{"formula": "Na2 Si1 Te4 Zn1", "sg": "I-4", "xc": "SCAN0", "calculated bandgap [eV]": 3.3}